Relaxed structures from a DFT study of these cases, among others:
- the reaction HF(g) → HF(surface, split or whole) on hydroxylated β-Ga2O3(010), with 5.8 terminal OH and 5.8 bridging OH per nm², after adsorbing 0.7 HF per nm²
- the removal of one surface atom as H2O(g) on hydroxylated β-Ga2O3(010), with 5.8 terminal OH and 5.8 bridging OH per nm², after adsorbing 0.7 HF per nm²
- the reaction HF(g) → HF(surface, split or whole) on hydroxylated β-Ga2O3(010), with 5.8 terminal OH and 5.8 bridging OH per nm², after adsorbing 1.5 HF per nm²
- the removal of one surface atom as H2O(g) on hydroxylated β-Ga2O3(010), with 5.8 terminal OH and 5.8 bridging OH per nm², after adsorbing 1.5 HF per nm²
- the reaction HF(g) → HF(surface, split or whole) on hydroxylated β-Ga2O3(010), with 5.8 terminal OH and 5.8 bridging OH per nm², after adsorbing 2.9 HF per nm²
- the removal of one surface atom as GaF3(g) on hydroxylated β-Ga2O3(010), with 5.8 terminal OH and 5.8 bridging OH per nm², after adsorbing 2.9 HF per nm²
- the removal of one surface atom as H2O(g) on hydroxylated β-Ga2O3(010), with 5.8 terminal OH and 5.8 bridging OH per nm², after adsorbing 2.9 HF per nm²
- the reaction HF(g) → HF(surface, split or whole) on hydroxylated β-Ga2O3(010), with 5.8 terminal OH and 5.8 bridging OH per nm², after adsorbing 4.4 HF per nm²

They can include metastable forms and reference structures, such as a clean host or a free molecule. Learned potentials proposed many of the starting structures, and made any amorphous part.

The surface at one coverage (F8Ga48H40O88), relaxed in r2SCAN+rVV10 with the first 64 atoms held:
184
Lattice="11.595 0 0 -2.9132 11.8541 0 0 0 31" pbc="T T F"
H 0.086 2.013 2
H 5.876 2.017 2.003
H 3.481 5.823 2.08
H 9.279 5.826 2.08
H 0.776 6.104 2.14
H 6.575 6.106 2.142
H 3.143 9.469 2.338
H 8.938 9.467 2.337
O 2.661 6.245 2.365
O 8.458 6.245 2.366
O -0.102 5.953 2.536
O 5.697 5.956 2.537
O 2.764 10.25 2.752
O 8.56 10.249 2.75
O -0.211 1.915 2.909
O 5.583 1.913 2.912
H -0.789 7.461 3.334
H 5.008 7.463 3.335
H 4.661 0.448 3.402
H 10.461 0.448 3.402
H -1.98 11.414 3.382
H 3.818 11.414 3.382
H 4.384 3.201 3.571
H 10.173 3.206 3.567
Ga 0.117 4.928 4.009
Ga 5.914 4.929 4.009
Ga 2.827 6.977 3.999
Ga 8.624 6.977 4
O 1.466 0.061 4.066
O 7.263 0.061 4.067
O -1.32 7.886 4.054
O 4.477 7.888 4.054
O 1.3 11.826 4.138
O 7.098 11.827 4.137
O 1.547 3.789 4.156
O 7.344 3.789 4.156
O 4.306 3.982 4.152
O 10.102 3.982 4.155
O 1.374 8.075 4.207
O 7.172 8.075 4.207
Ga 1.709 9.922 4.244
Ga 7.506 9.922 4.243
Ga 1.116 1.959 4.26
Ga 6.912 1.959 4.261
Ga 2.921 4.041 5.534
Ga 8.717 4.042 5.535
Ga 4.236 1.048 5.644
Ga 10.034 1.049 5.644
O 2.686 2.036 5.598
O 8.483 2.036 5.598
O 0.06 5.902 5.586
O 5.857 5.903 5.587
O 2.857 5.961 5.554
O 8.654 5.961 5.554
Ga -0.029 7.827 5.558
Ga 5.768 7.827 5.558
O 0.17 9.835 5.603
O 5.967 9.835 5.604
Ga -1.381 10.825 5.586
Ga 4.416 10.825 5.587
O 2.834 9.941 5.747
O 8.632 9.941 5.747
O 0.026 1.931 5.768
O 5.823 1.93 5.769
O 1.539 3.86 7.128
O 7.336 3.86 7.129
O 4.132 3.98 7.082
O 9.929 3.979 7.082
Ga -0.049 4.84 7.081
Ga 5.749 4.841 7.081
Ga 2.916 7.006 7.072
Ga 8.714 7.006 7.073
O -1.27 7.879 7.067
O 4.528 7.879 7.067
O 1.336 8 7.132
O 7.133 8 7.132
O -1.398 11.831 7.139
O 4.399 11.831 7.14
O 4.271 0.041 7.18
O 10.069 0.041 7.179
Ga 1.328 1.889 7.208
Ga 7.125 1.888 7.21
Ga 1.544 9.979 7.197
Ga 7.341 9.979 7.197
Ga 2.943 4.073 8.608
Ga 8.741 4.072 8.609
O 0.019 5.862 8.607
O 5.817 5.862 8.607
O 2.837 5.992 8.605
O 8.634 5.992 8.605
Ga -0.077 7.787 8.603
Ga 5.72 7.788 8.604
O 0.113 9.809 8.631
O 5.91 9.81 8.632
Ga 4.342 1.074 8.702
Ga 10.139 1.073 8.701
O 0.149 1.94 8.721
O 5.947 1.939 8.723
O 2.76 2.056 8.656
O 8.558 2.055 8.658
O 2.725 9.938 8.707
O 8.523 9.938 8.707
Ga -1.463 10.798 8.663
Ga 4.334 10.798 8.664
O 1.53 3.891 10.123
O 7.328 3.89 10.125
Ga 5.74 4.849 10.139
Ga -0.057 4.851 10.14
Ga 2.911 7.016 10.133
Ga 8.708 7.016 10.133
O -1.267 7.832 10.118
O 4.531 7.83 10.119
O 1.327 7.968 10.117
O 7.125 7.969 10.118
O 4.326 0.058 10.249
O 10.123 0.058 10.249
Ga 1.413 1.879 10.207
Ga 7.211 1.879 10.21
O 4.113 4.044 10.16
O 9.91 4.045 10.161
Ga 1.462 9.977 10.184
Ga 7.261 9.977 10.185
O -1.445 11.814 10.216
O 4.353 11.812 10.219
O 0.061 2.025 11.627
O 5.86 2.024 11.63
O 2.755 2.095 11.617
O 8.553 2.095 11.622
Ga 2.852 4.028 11.644
Ga 8.651 4.03 11.646
Ga -0.052 7.861 11.643
Ga 5.745 7.859 11.644
O 0.132 9.782 11.555
O 2.804 9.844 11.611
O 5.93 9.78 11.556
O 8.602 9.853 11.618
Ga 4.258 1.121 11.741
Ga 10.055 1.121 11.74
O -0.017 5.913 11.659
O 5.782 5.911 11.657
O 2.872 5.968 11.671
O 8.669 5.97 11.671
Ga -1.382 10.724 11.69
Ga 4.413 10.716 11.69
H 0.348 2.645 12.325
H 6.147 2.641 12.329
H 0.51 5.437 12.334
H 6.312 5.436 12.332
H 2.648 9.128 12.252
H 8.453 9.132 12.254
H 2.424 6.462 12.384
H 8.219 6.466 12.382
F 1.392 4.09 12.894
F 7.193 4.092 12.899
F 1.378 7.815 12.949
F 7.175 7.811 12.951
F -1.337 8.063 13.002
F 4.462 8.054 13.004
O 9.876 3.881 13.248
O 4.066 3.86 13.253
F 4.286 11.549 13.296
F -1.498 11.573 13.288
O 4.591 0.264 13.398
O 10.391 0.268 13.399
H 5.563 0.114 13.481
H 11.364 0.122 13.482
H 4.413 4.721 13.694
H 10.22 4.747 13.682
H 1.217 11.245 13.764
H 7.02 11.249 13.763
H 3.491 3.451 13.912
H 9.311 3.477 13.919
H 0.929 9.245 13.93
H 6.728 9.242 13.931
H -1.158 6.791 13.987
H 4.65 6.77 13.987
H -0.247 10.132 14.386
O 0.715 10.055 14.438
H 5.555 10.132 14.389
O 6.517 10.054 14.439
O 4.83 5.945 14.502
O -0.985 5.966 14.505
H -0.047 5.994 14.716
H 5.775 5.966 14.685

The surface at one coverage (F8Ga48H40O88), relaxed in r2SCAN+rVV10 with the first 64 atoms held:
184
Lattice="11.595 0 0 -2.9132 11.8541 0 0 0 31" pbc="T T F"
H 0.086 2.013 2
H 5.876 2.017 2.003
H 3.481 5.823 2.08
H 9.279 5.826 2.08
H 0.776 6.104 2.14
H 6.575 6.106 2.142
H 3.143 9.469 2.338
H 8.938 9.467 2.337
O 2.661 6.245 2.365
O 8.458 6.245 2.366
O -0.102 5.953 2.536
O 5.697 5.956 2.537
O 2.764 10.25 2.752
O 8.56 10.249 2.75
O -0.211 1.915 2.909
O 5.583 1.913 2.912
H -0.789 7.461 3.334
H 5.008 7.463 3.335
H 4.661 0.448 3.402
H 10.461 0.448 3.402
H -1.98 11.414 3.382
H 3.818 11.414 3.382
H 4.384 3.201 3.571
H 10.173 3.206 3.567
Ga 0.117 4.928 4.009
Ga 5.914 4.929 4.009
Ga 2.827 6.977 3.999
Ga 8.624 6.977 4
O 1.466 0.061 4.066
O 7.263 0.061 4.067
O -1.32 7.886 4.054
O 4.477 7.888 4.054
O 1.3 11.826 4.138
O 7.098 11.827 4.137
O 1.547 3.789 4.156
O 7.344 3.789 4.156
O 4.306 3.982 4.152
O 10.102 3.982 4.155
O 1.374 8.075 4.207
O 7.172 8.075 4.207
Ga 1.709 9.922 4.244
Ga 7.506 9.922 4.243
Ga 1.116 1.959 4.26
Ga 6.912 1.959 4.261
Ga 2.921 4.041 5.534
Ga 8.717 4.042 5.535
Ga 4.236 1.048 5.644
Ga 10.034 1.049 5.644
O 2.686 2.036 5.598
O 8.483 2.036 5.598
O 0.06 5.902 5.586
O 5.857 5.903 5.587
O 2.857 5.961 5.554
O 8.654 5.961 5.554
Ga -0.029 7.827 5.558
Ga 5.768 7.827 5.558
O 0.17 9.835 5.603
O 5.967 9.835 5.604
Ga -1.381 10.825 5.586
Ga 4.416 10.825 5.587
O 2.834 9.941 5.747
O 8.632 9.941 5.747
O 0.026 1.931 5.768
O 5.823 1.93 5.769
O 1.534 3.858 7.131
O 7.331 3.858 7.131
O 4.131 3.979 7.076
O 9.928 3.979 7.076
Ga -0.052 4.843 7.081
Ga 5.746 4.843 7.081
Ga 2.918 7.008 7.068
Ga 8.716 7.009 7.069
O -1.269 7.885 7.068
O 4.529 7.885 7.068
O 1.338 8.004 7.135
O 7.136 8.004 7.135
O -1.4 11.827 7.14
O 4.397 11.827 7.141
O 4.273 0.039 7.18
O 10.071 0.04 7.179
Ga 1.325 1.885 7.21
Ga 7.122 1.885 7.211
Ga 1.55 9.98 7.203
Ga 7.347 9.981 7.202
O 2.752 2.047 8.644
O 8.55 2.047 8.645
Ga 2.94 4.064 8.603
Ga 8.737 4.065 8.603
O 0.026 5.875 8.602
O 5.824 5.875 8.602
O 2.841 5.989 8.595
O 8.638 5.989 8.595
Ga -0.073 7.797 8.604
Ga 5.725 7.797 8.604
O 0.118 9.812 8.642
O 5.916 9.812 8.642
Ga 4.334 1.069 8.707
Ga 10.132 1.069 8.707
O 0.145 1.93 8.731
O 5.943 1.93 8.731
O 2.731 9.93 8.722
O 8.528 9.931 8.721
Ga -1.461 10.797 8.665
Ga 4.336 10.797 8.666
O 1.517 3.878 10.133
O 7.315 3.878 10.133
O 4.127 4.019 10.119
O 9.925 4.019 10.119
Ga -0.058 4.851 10.124
Ga 5.739 4.851 10.124
Ga 2.931 7.011 10.118
Ga 8.728 7.01 10.119
O -1.253 7.842 10.126
O 4.544 7.843 10.126
O 1.354 7.982 10.13
O 7.152 7.982 10.13
O 4.326 0.05 10.248
O 10.123 0.05 10.248
Ga 1.406 1.879 10.207
Ga 7.203 1.879 10.207
Ga 1.468 9.981 10.2
Ga 7.265 9.981 10.2
O -1.45 11.802 10.223
O 4.348 11.802 10.223
O 2.749 2.098 11.577
O 8.546 2.098 11.577
Ga 2.904 4.002 11.65
Ga 8.701 4.002 11.65
O -0.006 5.907 11.647
O 2.881 5.946 11.634
O 5.791 5.907 11.647
O 8.678 5.946 11.634
O 0.133 9.757 11.587
O 5.931 9.758 11.586
O 0.104 1.91 11.748
O 5.902 1.91 11.748
Ga -0.017 7.849 11.652
Ga 5.781 7.849 11.652
O 2.774 9.923 11.728
O 8.571 9.923 11.728
Ga -1.371 10.717 11.702
Ga 4.426 10.717 11.703
Ga 4.237 1.101 11.763
Ga 10.034 1.101 11.763
H 0.198 2.708 12.303
H 5.997 2.707 12.304
H 0.513 5.405 12.309
H 6.308 5.406 12.309
H 2.387 6.448 12.312
H 8.183 6.448 12.313
H 2.648 9.149 12.309
H 8.445 9.149 12.309
F 1.449 4.122 12.927
F 7.247 4.121 12.927
F 1.43 7.737 12.928
F 7.227 7.737 12.928
F 4.244 3.879 12.972
F 10.042 3.879 12.972
F -1.331 7.971 12.996
F 4.466 7.972 12.996
H 1.262 0.778 13.112
H 7.059 0.777 13.115
O 4.061 0.162 13.343
O 9.858 0.162 13.342
H 1.526 11.13 13.255
H 7.324 11.13 13.255
O 4.523 11.75 13.286
O -1.275 11.751 13.285
H 2.721 0.029 13.443
H 8.52 0.028 13.443
H 4.362 5.105 13.8
H 10.161 5.104 13.799
H -1.393 6.753 13.815
H 4.404 6.753 13.815
H 1.568 5.147 14.407
H 7.369 5.142 14.402
O 4.294 5.925 14.397
O 10.094 5.924 14.397
H 1.517 6.689 14.437
H 7.312 6.684 14.443
H 3.285 5.937 14.713
H 9.086 5.935 14.713
O 1.859 5.919 14.93
O 7.658 5.912 14.93
